Computed values

Q: What does band alignment (HSE06, as a correction to r2SCAN+rVV10) give for the AlCuSiSe4 (100) surface (space group I-4)?
A: The limiting barrier from rutile TiO2 by HSE06 is -1.50 eV, the barrier for electrons from rutile TiO2 by HSE06 at the most stable face is 1.21 eV and the barrier for holes from rutile TiO2 by HSE06 is -1.50 eV.